DFT results

Formula & Space group & System & Functional & Surface energy per unit area [J m⁻²] \\
\hline
B5CN4 & Pmma & (011) surface & DFT (PBEsol) & 2.93 \\